DFT results

* amorphous Si3N4 with 4.3 NH2 and 4.3 NH per nm², reaction BuNH2 → C4H10N* + H* (by N-H scission, opening one of the surface's Si-N bonds; BuNH2 = butylamine), 1.16 nm² cell: r2SCAN+rVV10 (remark: its edge-sharing tetrahedra may be unusually reactive; one patch of a glass that a learned potential made; the slab has a lower form) newly formed H-N bond length in the product 1.01 angstrom, newly formed N-Si bond length in the product 1.74 angstrom
* 3C-SiC:Bi (F-43m, [Bi] = 1.5×10²¹ cm⁻³, 3.12% of C sites), regularly spaced neutral dopants, constrained to the pristine r2SCAN cell, no SO coupling: TASK on r2SCAN geometries (remark: the same calculation in HSE06 missed its lab check) calculated band-gap change ΔEg for jellium electron doping of the pure host to the same carrier concentration -0.045 eV, optical effective mass m*_opt of the dopant-free host with as many extra electrons and a uniform neutralizing background 0.346 m0, unscreened Drude plasma energy with the dopants replaced by jellium at the same free-electron density 2.45 eV